DFT results

With optB88-vdW//rev-vdW-DF2, we obtain for PH adsorbed on the Al/Ir-terminated IrAl(110) surface (remark: the same calculation in rev-vdW-DF2 missed its lab check) an energy of formation from PH$_{3}$(g) and H$_{2}$(g) of -1.36 eV. With DFT-PBEsol, we obtain for substitutional Cu on the Co site (Cu$_\text{Co}$) in B20 CoSi (#198) (remark: not checked against measurements) a relaxation volume ΔV$_{rel}$ of 2.6 Å3, a slope of the defect formation energy versus biaxial strain in the (001) plane (tensile positive) of -47 meV/% and a strain coefficient of the formation energy for uniaxial stress along [100], tension positive of -17 meV/%. With r2SCAN+rVV10, we obtain for a Pca2_1 Hf$_{0.5}$Zr$_{0.5}$O$_{2}$ (111) slab in vacuum (5 cation layers) (polar axis c, Hf and Zr in alternate planes, with 1 × (3 O replaced by 2 N) on each face per 45 Å² cell) (remark: not checked against measurements; the k-mesh can miss a band edge) an EA (bulk band edge, positive polar face) of 1.36 eV and an E$_{vac}$ − E$_{CBM}$(bulk) at the negative polar face of 2.65 eV. Calculations on tBuNH2 adsorbed on α-cristobalite SiO2(101) with 2.4 OSiMe3 and 2.4 OH per nm² (molecular adsorption, coverage 0.61 nm⁻²) with r2SCAN+rVV10 (remark: distant slab atoms move, so it may depend on the cell's size; one of several forms of this termination) yield a net atoms-in-molecules (Bader) charge on the adsorbate of 0.08 e and an adsorption-induced vacuum level shift of -0.19 eV. Calculations on the SiCl$_{2}$I$_{2}$ adsorbate on a Si/Ti-terminated (131) slab of C54-type TiSi$_{2}$ (bulk axes a < b < c) with optB88-vdW//rev-vdW-DF2 (remark: the same calculation in rev-vdW-DF2 missed its lab check; an adsorbate has partly split; some starts fell apart, so it may be short-lived) yield an adsorption energy E$_{ads}$ (negative = bound) of -2.64 eV and a formation energy relative to HCl(g), SiH$_{4}$(g), HI(g) and H$_{2}$(g) of -5.59 eV. With ωB97M-V/SMD//B3LYP-D4, we obtain for the second transition state in the aqueous cleavage of the Si-Sb bond of SiH2(OH)-SbH2 (a cluster model of antimony-doped silicon) by OH⁻ (3 further explicit waters, etchant at 1 mol/L, associative path; at this point: Si-Sb breaks) a Si–Sb(leaving group) Wiberg bond index of 0.40, an IAO partial charge of the central Si of 1.21 e and a net atomic charge of the leaving Sb from IAO population analysis of -0.42 e. Calculations on the reaction SiI3OCH3* → SiI2OCH3* + I* on Si-terminated TaSi2(10-12) with RPBE//rev-vdW-DF2 (remark: the reactant is unbound in this method, so this means little) yield a forward barrier E$_{a}$,fwd, referenced to the adsorbed reactant of 0.30 eV. With r2SCAN+rVV10, we obtain for a short-circuited W(110)/wurtzite Al$_{0.67}$Sc$_{0.33}$N(0001)/W(110) capacitor (6 cation layers thick, ordered alloy with zigzag minority-cation chains, bcc W strained to match the film, abrupt interfaces, single domain) (remark: this method missed its lab check; the film is so thin that its interfaces distort its middle; includes any change in the interface's bonding) an n-type SBH difference between polarization states (away from minus toward the electrode) of -0.62 eV, a ferroelectric modulation of the electron barrier height after scaling to a thick film (polarisation away from minus towards the electrode) of -0.58 eV and an effective screening length of -0.024 angstrom. With ωB97M-V/SMD//B3LYP-D4, we obtain for the aqueous cleavage of the Si-Si bond of SiH-Si at a corner of a ten-atom cage cut from silicon and capped with H, as on a (111) face (a cluster model of silicon) by OH⁻ (3 further explicit waters, etchant at 1 mol/L, direct path with no adduct) (remark: this method missed its lab check) a G$_{rel}$ of the reactant complex (RC) at 25 °C, with the infinitely separated reactants set to zero of 28.7 kJ/mol, a G(TS1) − G(separated reactants) for Si–O formation, Si–Si cleavage and H transfer at 25 °C of 67.3 kJ/mol, a ΔG of the intermediate vs. separated reactants (bond broken, new group bound to the center, 25 °C) of 24.5 kJ/mol, a Gibbs free energy of the second transition state (H transfer) relative to the separated reactants at 25 °C of 53.7 kJ/mol and a Gibbs free energy of the product complex relative to the separated reactants at 25 °C of -50.0 kJ/mol. With r2SCAN-D4//ωB97X-D3(BJ), we obtain for the gas-phase ion-pair formation e⁻ + Nb(NtBu)H3 → Nb(NtBu)H2⁺ (rearranged) + H⁻ + e⁻ (remark: not checked against measurements; a ground state's spin is unsure) a reaction threshold energy from thermochemistry at 0 K of 9.31 eV. Calculations on interstitial O (O$_\text{i}$) in alpha-Al$_{2}$O$_{3}$ (#167) (charge -2, C2 symmetry, local vibrational mode: the highest of 2) with DFT-r2SCAN yield a proportion of the vibrational mode's kinetic energy localised on the oxygen of the defect of 0.24, a squared amplitude of the normalized mass-weighted eigenvector on one O atom at a distance of 2.19 Å from the defect O of 0.23, a squared amplitude of the normalized mass-weighted eigenvector on one O atom at a distance of 2.15 Å from the defect O of 0.22, a fractional contribution to the mode kinetic energy from an O atom in the neighbourhood of the defect of 0.20 and an angle of the mode eigenvector to the crystallographic c axis at the defect's oxygen atom of 33 deg. With r2SCAN+rVV10, we obtain for a free-standing (101) film of 5 cation layers cut from tetragonal (P42/nmc) ZrO2 (indexed on a 3.6 × 3.6 × 5.2 Å cell, at +1.5% biaxial strain, bare) (remark: not checked against measurements; it may have no barrier to the lower form; only metastable) an ECoN in cation layer 1 from the surface (mean of both sides) of 5.5, an ECoN in cation layer 2 from the surface (mean of both sides) of 6.6 and an ECoN in cation layer 3 from the surface (mean of both sides) of 6.6.